Calculated properties

## Si3Ge (P-4m2) with B on 1.56% of the Ge sites (1.9×10²⁰ cm⁻³), ordered alloy, periodic array of neutral dopants, at the undoped r2SCAN lattice, no spin-orbit coupling
LAK on r²SCAN geometries results
remark: the same calculation in HSE06 missed its lab check
rigid-band m*_opt of the dopant-free host at matched hole concentration: 0.328 m_0
ħω_p (unscreened, undoped host in the RBA, equal hole density): 0.890 eV

## amorphous SiO2 with 4.1 Si-CH3 per nm², etch step (*O)3Si(CH3) + HCl(g) → (*O)3SiCl + CH4(g) (HCl replacing CH3), at the Si that starts bonded to O at 1.62, O at 1.64, O at 1.67 and C at 1.85 Å, whose 1.85 Å bond breaks, 1.45 nm² cell
r²SCAN+rVV10 results
remark: not checked against measurements; one patch of a glass that a learned potential made; one site of one small amorphous model
energy of adsorption before reaction (negative = favourable): -0.32 eV